Simulation summary

Lu2S3(0001) surface (space group R-3c, no. 167), 6.0 Å slab by DFT (LDA) → ionization energy 4.90 eV
CdHg3SeSTe2 (space group Cm, no. 8) by MACE-MPA-0 (machine-learned potential) → highest zone-centre vibration of the computed cell 220.6 cm⁻¹, energy of mixing from CdHg3Se2Te2 and CdHg3S2Te2 in the Cmm2 structure 0.848 meV/atom
Sn2Pt2S7Se (space group P3m1, no. 156), neutral S self-interstitial, cell size N_atoms = 36 by PBE+D3(BJ) → largest shift of a host atom 0.513 Å
WTi3N4 (space group P-3m1) by DFT-PBEsol → density of states within about 0.4 eV of the Fermi level 0.430 states/eV per atom
K5Te3 (space group P-1, no. 2), Bi replacing Te (10-fold site), site fraction 1/12 by revPBE (remark: doubtful: the moment doesn't fit the electron count, so bands are partly filled on this k-mesh) → net spin moment of the cell 2 μB, largest spin moment on one atom 1.226 μB
LuThAl6 (space group P-6m2, no. 187), neutral Al monovacancy (12-fold site), cell size N_atoms = 24 by DFT-r2SCAN → mean outward shift of the defect site's first shell of neighbours -0.004 Å, largest shift of a host atom 0.045 Å
MgIn2Se4 (space group R-3m, no. 166), free-standing 2D crystal, N = 2 layers by PBEsol+D3 → theoretical smallest direct gap 0.503 eV
CoNiGeSi3 (space group R3m, no. 160) by DFT-PBE → lattice constant a 3.861 Å, lattice constant c 19.02 Å
GaAl4P3As2(100) surface (space group Imm2, no. 44), 4.0 Å slab by PBE0@PBE → theoretical smallest direct gap 3.523 eV
W2MoSi6 (space group C222, no. 21), vanadium replacing Mo, site fraction 1/4 by DFT-PBE (remark: doubtful: it includes the strain energy of another functional's geometry) → substitution energy -0.29 eV
MnP-type NiSi(010) surface (space group Pnma, no. 62), 5.1 Å slab by DFT-PBE → mean distance to the nearest neighbour 2.269 Å, distance between the film's outermost nuclei 3.192 Å, shortest distance between two atoms 2.265 Å
ordered AlAs0.75P0.25 (space group P-43m, no. 215), neutral Al monovacancy, cell size N_atoms = 32 by DFT-PBEsol (remark: doubtful: the moment doesn't fit the electron count, so bands are partly filled on this k-mesh) → theoretical widest gap near the Fermi level 0.918 eV, theoretical gap between filled and empty levels 0.000 eV
diamond-cubic Ge (space group Fd-3m) by DFT-PBE → lattice constant a 5.760 Å, density 5.050 g/cm³, mean distance to the nearest neighbour 2.494 Å, mean distance from Ge to its 4 nearest neighbours 2.494 Å; vs lab value: a = 5.658 Å (diamond, table headed low temperature), density 5.36 g/cm³ (diamond cubic)
PtAuSn4 (space group R-3m, no. 166) by DFT-PBE → lattice constant a 4.703 Å, lattice constant c 23.25 Å
ordered Sc0.8Al0.2N (space group C2/m, no. 12), neutral N self-interstitial, cell size N_atoms = 30 by DFT-PBEsol → largest shift of a host atom 0.854 Å
ordered Sc0.75In0.25N (space group I4/mmm, no. 139), Ge replacing In, site fraction 1/4 by DFT-PBEsol → theoretical widest gap near the Fermi level 0.370 eV, theoretical gap between filled and empty levels 0.000 eV